Calculated properties

rhenium in place of an tungsten atom in amorphous W₃₆Si₁₄N₅₀ (sample mean, one value per site) was studied in RPBE on r2SCAN geometries (remark: not checked against measurements; a learned potential made the glass; some hops don't start from their lowest state; the electronic state varies in some hops; sites were chosen for an easy hop of the host's atom), where its relative activation energy for vacancy hopping vs W (barrier difference less binding) equals 0.41 eV.
zirconium in place of an tungsten atom in amorphous Ni₅₅W₄₅ (sample mean, one value per site) was studied in PBEsol on r2SCAN geometries (remark: the same calculation in r2SCAN missed its lab check; a learned potential made the glass; some hops end in hardly any well; only 1 site gave a value; sites were chosen for an easy hop of the host's atom), where its relative activation energy for vacancy hopping vs W (barrier difference less binding) equals -0.91 eV.